Computed values

orthorhombic Ni3Cs2Te4 in Fmmm, no. 69 by DFT-HSE06 => calculated bandgap 1.43 eV
(001)-oriented monoclinic Ga5CuPd6 surface in P2/m, no. 10, 6.1 Å film by DFT-r2SCAN => calculated bandgap 0.00 eV
SrCd2 in Imma by DFT-HSE06 => calculated bandgap 0.00 eV
(010)-oriented orthorhombic Co5FeZr6 surface in Cmmm, no. 65, 13.3 Å film by DFT-HSE06 => calculated bandgap 0.00 eV
NaO in Immm by MGGAC => calculated bandgap 2.94 eV
orthorhombic CrSeBr in Pmmn, no. 59, two-dimensional structure, 1 layer by TASK => calculated bandgap 0.00 eV
SrIn2I4 in C2/m, (100) surface, 12.2 Å film by mBEEF => calculated bandgap 2.82 eV
(010)-oriented monoclinic Sn3K2Te5 surface in C2/m, no. 12, 9.0 Å film by PBEsol+D3(BJ) => calculated bandgap 0.28 eV